{"formula": "Al(111) clean surface", "case": "reaction InMe3 → InMe2* + Me* (dissociative adsorption), 1.10 nm² surface cell", "xc": "r2SCAN+rVV10", "remark": "this method missed its lab check on barriers", "activation barrier (from the adsorbed state) [eV]": 0.07, "transition-state energy (relative to the separated reactants) [eV]": -0.69, "reverse barrier [eV]": 0.45, "overall barrier (largest rise from any state to a later one) [eV]": 0.07}
{"formula": "wurtzite-phase ZnO(0001) with a bridging OH density of 5.6 nm⁻²", "case": "etch step *Zn + *OH + HF(g) + H2O(g) → *Zn-F + H2O(g) + H2O(g) (HF turning OH into H2O, with H2O as the proton's relay), 1.08 nm² surface cell", "xc": "r2SCAN+rVV10", "remark": "not checked against measurements; a higher saddle may lie on the way; other bonds change too; the polar slab has an unscreened field; the saddle covers only a later part of the step", "activation barrier (from the start of the path) [eV]": 0.32, "transition-state energy (relative to the separated reactants) [eV]": -2.43}
{"formula": "a-Nb2O5", "case": "reaction Nb-O + HF → Nb-F + H-O of one molecule with one Nb-O bond, a single typical 2 Å bond between the attacked Nb (bound to 6 O) and the leaving O (bound to 2 Nb, bond angle 163°)", "xc": "rev-vdW-DF2 on r2SCAN+rVV10 geometries", "remark": "barely checked against measurements; a learned potential made the glass; other bonds change too; probably about 0.2 eV too low, to judge by coupled cluster on molecules; the search is unsure in glasses with a metal; includes the molecule's move from another atom, where it may react more easily; the attacked bond doesn't fully break", "activation barrier (from the molecule's lowest state beside the bond) [eV]": 1.03}
{"formula": "Ge(100)-(2×1) surface with one OH and one H per dimer (all OH on the same side of the dimer row)", "case": "etch step (*Ge)2(*GeH)Ge(OH) + H2O(g) → (*Ge)(*GeH)Ge(OH)2 + *GeH (H2O breaking the Ge-Ge back bond), Ge site (starting bonds O 1.80, Ge 2.44, Ge 2.45, Ge 2.52 Å) whose 2.45 Å bond is broken, cell area 1.28 nm²", "xc": "r2SCAN+rVV10", "remark": "this method missed its lab check on barriers", "activation barrier (from the adsorbed state) [eV]": 1.63, "transition-state energy (relative to the separated reactants) [eV]": 0.92, "reverse barrier [eV]": 0.77}
{"formula": "otherwise adsorbate-free AlSb(110) surface", "case": "reaction PH3(g) + CH3* → PH2* + CH4(g) (exchange with a surface group; the molecule's H atom bonds to the surface group's C atom, and the rest of the molecule stays on the surface) at a surface Al atom, with an H-terminated Sb neighbour, 1.61 nm² supercell", "xc": "rev-vdW-DF2//r2SCAN+rVV10", "remark": "not checked against measurements; the barrier may be largely the molecule's release from another site", "activation barrier (from the adsorbed state) [eV]": 1.21, "transition-state energy (relative to the separated reactants) [eV]": 0.29, "reverse barrier (from the adsorbed products) [eV]": 0.85}
{"formula": "β-Si3N4(0001) terminated with 6.0 NH2 and 6.0 NH groups per nm²", "case": "reaction N-SiH2(NHtBu)* + H → N-SiH2* + tBuNH2 (ligand's removal by a hydrogen atom; following N-H* + SiH2(NHtBu)2 → N-SiH2(NHtBu)* + tBuNH2; the grafted Si is bonded to one NH of the surface), 1.50 nm² supercell", "xc": "RPBE//r2SCAN+rVV10", "remark": "not checked against measurements; the saddle covers only part of the step", "activation barrier (from the adsorbed state) [eV]": 0.39, "transition-state energy (relative to the separated reactants) [eV]": 0.50, "reverse barrier (from the adsorbed products) [eV]": 0.29}
{"formula": "clean cation-polar (A) GaAs(111)-2×2 surface", "case": "reaction Si2H6(g) → SiH3* + SiH3* (dissociative adsorption; SiH3 goes to the Ga atom and SiH3 to the As atom) at two bonded surface atoms (bare Ga and bare As), 1.66 nm² surface cell", "xc": "ωB97M-V//r2SCAN+rVV10", "remark": "r2SCAN+rVV10 missed its lab check on barriers", "activation barrier (from the adsorbed state) [eV]": 1.77, "transition-state energy (relative to the separated reactants) [eV]": 1.29, "reverse barrier [eV]": 1.69, "overall barrier (largest rise from any state to a later one) [eV]": 1.77}
{"formula": "bare β-Ga2O3(010)", "case": "etch step *OH + *OH → *O + H2O(g) (H2O forming from OH and a neighbouring OH; once the site has reacted with 2 HF), 1.37 nm² cell", "xc": "r2SCAN+rVV10", "remark": "not checked against measurements; a higher saddle may lie on the way; the initial surface may have a lower form; the saddle covers only a later part of the step; the surface is metastable, as it has a lower form", "activation barrier [eV]": 1.75}
{"formula": "LiF(100)", "case": "ligand transfer F* + CH3OH → OCH3* + HF, which hands OCH3 to a top Li atom (originally bonded to 5 F), 1.18 nm² cell", "xc": "r2SCAN+rVV10", "remark": "this method missed its lab check on barriers; a higher saddle may lie on the way; a lower path may exist; the saddle may be that of another motion", "activation barrier (from the adsorbed state) [eV]": 1.82, "transition-state energy (relative to the separated reactants) [eV]": 1.38, "reverse barrier (from the adsorbed products) [eV]": 0.85}
{"formula": "Si(110), with one F on each top Si atom", "case": "etch step F2(g) → F (on the site's neighbour Si) + F (on the site's own Si), with the surface's Si-Si parted (the first reaction of F2 near the Si-Si back bond of (*Si)(*SiF)2SiF), 1.25 nm² cell", "xc": "HSE06-D3(BJ)//r2SCAN+rVV10 with a ωB97M-V cluster correction", "remark": "r2SCAN+rVV10 missed its lab check on barriers; another bond may react more easily", "activation barrier (from the adsorbed state) [eV]": 0.40, "transition-state energy (relative to the separated reactants) [eV]": 0.32, "reverse barrier [eV]": 7.40, "overall barrier (largest rise from any state to a later one) [eV]": 0.40}
{"formula": "(101)-oriented alpha-cristobalite SiO2 with a silanol number of 4.9 OH/nm2 (all single silanols)", "case": "reaction OH* + NH3 → NH2* + H2O (surface group's replacement), 1.63 nm² supercell", "xc": "r2SCAN+rVV10", "remark": "not checked against measurements; a higher saddle may lie on the way", "activation barrier (from the adsorbed state) [eV]": 1.70, "transition-state energy (relative to the separated reactants) [eV]": 0.97, "reverse barrier (from the adsorbed products) [eV]": 1.26}
{"formula": "hydroxylated hexagonal La2O3(0001) at a coverage of 10.0 OH per nm²", "case": "reaction O-H* + Zr(NEtMe)4 → O-Zr(NEtMe)3* + HNEtMe (first ligand exchange), 1.20 nm² surface cell", "xc": "ωB97M-V//r2SCAN+rVV10", "remark": "r2SCAN+rVV10 missed its lab check on barriers; crowded by its periodic images", "activation barrier (from the adsorbed state) [eV]": 0.34, "transition-state energy (relative to the separated reactants) [eV]": -1.73, "reverse barrier (from the adsorbed products) [eV]": 0.52}
{"formula": "fivefold site of GaF3(01-12)", "case": "ligand transfer F* + BBr3 → Br* + BFBr2, which hands Br to a top Ga atom (originally bonded to 5 F), 2.01 nm² surface cell", "xc": "ωB97M-V//r2SCAN+rVV10", "remark": "r2SCAN+rVV10 missed its lab check on barriers; a lower path may exist; the saddle may be that of another motion", "activation barrier (from the adsorbed state) [eV]": 0.10, "transition-state energy (relative to the separated reactants) [eV]": -1.18, "reverse barrier (from the adsorbed products) [eV]": 0.11}
{"formula": "hydroxylated monoclinic ZrO2(001), with 7.5 bridging OH per nm²", "case": "reaction O-Ti(NMe2)3* + H2O → O-Ti(NMe2)2(OH)* + HNMe2 (co-reactant's ligand exchange; following O-H* + Ti(NMe2)4 → O-Ti(NMe2)3* + HNMe2; the grafted Ti is bonded to two O and one OH of the surface), 1.07 nm² cell", "xc": "RPBE//r2SCAN+rVV10", "remark": "r2SCAN+rVV10 missed its lab check on barriers; a higher saddle may lie on the way; a lower path may exist; the barrier may be largely the molecule's release from another site", "activation barrier (from the adsorbed state) [eV]": 1.60, "transition-state energy (relative to the separated reactants) [eV]": 1.40, "reverse barrier (from the adsorbed products) [eV]": 2.51}
{"formula": "4H-polytype SiC(11-20) otherwise covered by H", "case": "reaction H(g) + F* → HF(g) (abstraction by a radical) at a surface Si atom, with an H-terminated C neighbour, 1.07 nm² supercell", "xc": "RPBE//r2SCAN+rVV10", "remark": "r2SCAN+rVV10 missed its lab check on barriers; a barrierless path may exist; a lower path may exist", "activation barrier (from the adsorbed state) [eV]": 1.26, "transition-state energy (relative to the separated reactants) [eV]": 1.33, "reverse barrier (from the adsorbed products) [eV]": 1.14, "overall barrier (largest rise from any state to a later one, desorption included) [eV]": 1.33}
{"formula": "Si0.5Ge0.5(100)(2×1) with two H per dimer (one on each atom)", "case": "etch step (*Ge)(*Si)(*SiH)GeH + H2O(g) → (*Ge)(*SiH)GeH(OH) + *SiH (H2O breaking the Ge-Si back bond), at the Ge initially bonded to H (1.54 Å), Si (2.40 Å), Si (2.46 Å) and Ge (2.44 Å), breaking its 2.40 Å bond, 1.22 nm² cell", "xc": "r2SCAN+rVV10", "remark": "this method missed its lab check on barriers; one random arrangement of the alloy", "activation barrier (from the adsorbed state) [eV]": 1.86, "transition-state energy (relative to the separated reactants) [eV]": 1.60, "reverse barrier [eV]": 1.00, "overall barrier (largest rise from any state to a later one) [eV]": 1.86}
{"formula": "diamond(100)(2×1) with each dimer atom capped by one H", "case": "etch step H(g) → H (on its neighbour C), with the surface's C-C parted (the first reaction of H• near the C-C back bond of (*C)2(*CH)CH), 1.01 nm² surface cell", "xc": "RPBE//r2SCAN+rVV10", "remark": "r2SCAN+rVV10 missed its lab check on barriers; another bond may react more easily; semilocal DFT tends to lower or remove radicals' barriers", "activation barrier (from the adsorbed state) [eV]": 1.52, "transition-state energy (relative to the separated reactants) [eV]": 1.61, "reverse barrier [eV]": 0.78, "overall barrier (largest rise from any state to a later one) [eV]": 1.61}
{"formula": "hydroxylated bixbyite In2O3(111) with 3.4×10¹⁴ cm⁻² bridging OH groups", "case": "reaction O-H* + AlCl3 → O-AlCl2* + HCl (first ligand exchange), 1.78 nm² surface cell", "xc": "ωB97M-V//r2SCAN+rVV10", "remark": "r2SCAN+rVV10 missed its lab check on barriers; the saddle may be that of another motion", "activation barrier (from the adsorbed state) [eV]": 1.20, "transition-state energy (relative to the separated reactants) [eV]": -2.07, "reverse barrier (from an intermediate) [eV]": 0.31, "overall barrier (largest rise from any state to a later one, desorption included) [eV]": 1.53}
{"formula": "AlAs(110) (clean surface)", "case": "reaction H2Se(g) → SeH* + H* (dissociative adsorption; SeH goes to the Al atom and H to the As atom) at two bonded surface atoms (bare Al and bare As), 1.36 nm² supercell", "xc": "HSE06-D3(BJ)//r2SCAN+rVV10", "remark": "r2SCAN+rVV10 missed its lab check on barriers", "activation barrier (from the adsorbed state) [eV]": 0.78, "transition-state energy (relative to the separated reactants) [eV]": -0.44, "reverse barrier [eV]": 1.09}
{"formula": "hydroxylated monoclinic HfO2(-111), with 2.3 terminal OH and 2.3 bridging OH per nm²", "case": "reaction O-Si(OEt)3* + H2O → O-Si(OH)(OEt)2* + EtOH (co-reactant's ligand exchange; following O-H* + Si(OEt)4 → O-Si(OEt)3* + EtOH; the grafted Si is bonded to two O of the surface), 1.31 nm² cell", "xc": "rev-vdW-DF2//r2SCAN+rVV10", "remark": "r2SCAN+rVV10 missed its lab check on barriers; a higher saddle may lie on the way; the barrier may be largely the molecule's release from another site", "activation barrier (from the adsorbed state) [eV]": 1.66, "transition-state energy (relative to the separated reactants) [eV]": 0.45}
{"formula": "β2(2×4) reconstruction of otherwise bare InAs(001)", "case": "reaction H2(g) + CH3* → H* + CH4(g) (exchange with a surface group; the molecule's H atom bonds to the surface group's C atom, and the rest of the molecule stays on the surface) at a surface In atom at the trench's edge, with an H-terminated As neighbour, 2.96 nm² supercell", "xc": "rev-vdW-DF2//r2SCAN+rVV10", "remark": "not checked against measurements", "activation barrier (from the adsorbed state) [eV]": 1.37, "transition-state energy (relative to the separated reactants) [eV]": 1.30, "reverse barrier (from the adsorbed products) [eV]": 1.43, "overall barrier (largest rise from any state to a later one, desorption included) [eV]": 1.37}
{"formula": "α-AlF3(01-12) (CN = 5 site)", "case": "ligand transfer F* + SiCl4 → Cl* + SiFCl3, which hands Cl to a top Al atom (originally bonded to 5 F), 1.92 nm² surface cell", "xc": "rev-vdW-DF2//r2SCAN+rVV10", "remark": "r2SCAN+rVV10 missed its lab check on barriers", "activation barrier (from the adsorbed state) [eV]": 0.36, "transition-state energy (relative to the separated reactants) [eV]": -0.15, "reverse barrier (from the adsorbed products) [eV]": 0.16}
{"formula": "InP(110) (clean surface)", "case": "reaction Zn(C2H5)2(g) → ZnC2H5* + C2H5* (dissociative adsorption; ZnC2H5 goes to the P atom and C2H5 to the In atom) at two bonded surface atoms (bare In and bare P), 1.47 nm² supercell", "xc": "rev-vdW-DF2//r2SCAN+rVV10", "remark": "r2SCAN+rVV10 missed its lab check on barriers; a lower path may exist", "activation barrier (from the adsorbed state) [eV]": 0.31, "transition-state energy (relative to the separated reactants) [eV]": -0.49, "reverse barrier [eV]": 0.81, "overall barrier (largest rise from any state to a later one) [eV]": 0.31}
{"formula": "Ir(111) clean surface", "case": "reaction CCTBA → CO* + C11H10Co2O5* (dissociative adsorption), 1.02 nm² surface cell", "xc": "rev-vdW-DF2//r2SCAN+rVV10", "remark": "r2SCAN+rVV10 missed its lab check on barriers; the saddle may be that of another motion", "activation barrier (from the adsorbed state) [eV]": 0.32, "transition-state energy (relative to the separated reactants) [eV]": -0.27, "reverse barrier [eV]": 2.61, "overall barrier (largest rise from any state to a later one) [eV]": 0.32}